Computed values

O vacancy near the interface of SiO2 on both polar faces of 4H-SiC, 5.2 Å into the amorphous SiO2 from interface 1, the Si face, (0001), of 4H-SiC against SiO2, total charge 0, reaction: Si-Si + NH3 → Si-NH2 + H-Si / HISS (remark: one path at one site in one model; an end point may not be fully relaxed; the path dips below its start; the reactants have a lower arrangement; not checked against measurements) / energy of the initial state with respect to the neutral site plus free NH3 0.23 eV